Calculated properties

When a single palladium atom in place of Co in the top plane of the ferromagnetic Co (0001) surface is calculated with rev-vdW-DF2, the height of Pd above the clean surface's top atoms is 0.25 Å, the displacement of Pd from the lattice site is 0.25 Å, the distance from Pd to the nearest Co is 2.53 Å, the Bader charge of Pd is -0.43 e, the change in the slab's magnetic moment is -1.2 μB and the largest displacement of a host atom is 0.04 Å.
We ran DFT-LDA on (B + Ta)-doped rutile TiO2 (16-f.u. cell, Ti sites substituted with 1 B and 1 Ta) (lowest arrangement found, stress-free, space group P1, the ideal rutile cell's axes a ≤ b) (remark: the same calculation in PBEsol on the r2SCAN+rVV10 structure missed its lab check; the rutile cell can't hold a distortion that may lower it) and found that its optical permittivity along a is 6.79, its optical permittivity along b is 6.85 and its optical permittivity along c is 7.92.
We ran PBEsol ΔSCF on r2SCAN+rVV10 geometries on a surface F atom (bonded to Si of the adsorbate; 1.9 Å below the adsorbate-free surface's top heavy atom) beside reacted Si2Cl6 (split into Cl5FSi2 (with F from the slab, on Hf) and Cl (on Hf)) on F-terminated amorphous HfO2 (6.7 F nm⁻²) (coverage 0.84 per nm²) (remark: its lab check passed, but had no case like this; one small patch, and a learned potential made the glass; the surface is metastable, as it has a lower form; other products may be lower) and found that its core-level F 1s binding energy (from the vacuum level of the adsorbate-free surface, calibrated to one measured line) is 692.80 eV.
We ran TASK on Ga vacancy near the pseudomorphic Al0.5Ga0.5N/GaN(0001) interface (4.1 Å into the Al0.5Ga0.5N from interface 1, the Ga face, (0001), of GaN against Al0.5Ga0.5N, at a site bonded to 4 N) (remark: one site in one model; the defect moves or rebonds away from this site; a broken-symmetry spin state; the same calculation in HSE06 missed its lab check) and found that its effective correlation energy U (charge +2) is -1.06 eV and its effective correlation energy U (charge +1) is 0.60 eV.
When wurtzite AlN with Zr on 6.25% of the cation sites and compensating vacancies on 2.08% of the cation sites ((0001) film at +3% biaxial strain, one quasi-random Al44Zr3N48 cell, uniform polarization reversal through the layered hexagonal structure) is calculated with GGA-PBEsol (remark: not checked against measurements), the switching barrier is 112.6 meV per formula unit, the energy of the reversed state relative to the start, with the dopants left in place is 0.1 meV per formula unit and the spontaneous polarization (half the charge switched along c) is 107.3 μC/cm².
When the band of the N-H stretch of weakly hydrogen-bonded NH2 bonded to Hf and Si (the higher in wavenumber of 2 such; one mode per cell) at the reacting site after the step N-H* + Hf(NEtMe)4 → N-Hf(NEtMe)3* + HNEtMe on (101) facet of SiO2 (α-cristobalite) terminated by NH2 at an areal density of 4.9 nm⁻² (1.6 nm² cell) is calculated with GGA-PBEsol (remark: such values missed their lab check in r2SCAN+rVV10; one of several forms of this termination; the product may have lower forms), the harmonic wavenumber is 3333 cm-1.
When one adsorbed hafnium atom at a step with a triangular microfacet (B type) on the (111) surface of platinum is calculated with transition-state theory on r2SCAN+rVV10 with PBEsol's prefactor (remark: this method missed its lab check on barriers; the adatom is metastable, as it's lower once it enters or rearranges the surface; the slab's magnetism may be an artefact), the rate per path of hopping along the step's foot (25 °C) is 8.4 s⁻¹, the rate per path of hopping along the step's foot (100 °C) is 1500 s⁻¹, the rate per path of hopping along the step's foot (250 °C) is 590000 s⁻¹ and the rate per path of hopping along the step's foot (400 °C) is 1.6e+07 s⁻¹.
We ran optB88-vdW//rev-vdW-DF2 on the reaction H2* → 2 H* on Mo(321) precovered with 1.8 C6H6 per nm² (1.67 nm² cell) (remark: the same calculation in rev-vdW-DF2 missed its lab check on clean surfaces' barriers) and found that its reverse activation barrier from the separately adsorbed products is 1.25 eV and its energy of the transition state relative to the gas-phase reactant is -0.24 eV.